Computed values

| Crystal | Space group | System | Theory | Remark | Energy of formation [eV] |
|---|---|---|---|---|---|
| Ba4Au3Al | Pmm2 | neutral Al-on-Au antisite (site 1 of 3), 32-atom cell, from the pure elements | HSE06 | doubtful: it includes the strain energy of another functional's geometry | 1.20 |
| Hf4Sb2AsP | P-3m1 | As(i) (q = 0) defect, vs. pure elements, 32 atoms/cell | PET-OMat-S (machine-learned potential) | - | 2.97 |
| CaLa2Ag6 intermetallic | P6/mmm | Va(Ag) (q = 0) defect, vs. pure elements, 27 atoms/cell | optB88-vdW | doubtful: it includes the strain energy of another functional's geometry | 0.82 |
| Al6GaPAs6 | R3m | Va(Al) (q = 0) defect (site 3 of 6), vs. pure elements, 42 atoms/cell | HSE06 | doubtful: it includes the strain energy of another functional's geometry | 5.07 |
| La8As3PS4 | R-3m | As(S) (q = 0) defect (site 2 of 2), vs. pure elements, 32 atoms/cell | r2SCAN | - | 1.23 |
| TiPd3 intermetallic | I4/mmm | Va(Pd) (q = 0) defect (site 2 of 2), 32-atom cell, Pd-rich growth conditions | HSE06 | doubtful: it includes the strain energy of another functional's geometry | 2.33 |
| SnGe3O8 | C2/m | neutral O interstitial, 36-atom cell, from the pure elements | r2SCAN | - | 3.30 |
| palladium silver sulfide (Pd3AgS4) | P42/m | Va(Pd) (q = 0) defect (site 2 of 2), vs. pure elements, 32 atoms/cell | r2SCAN | - | 2.35 |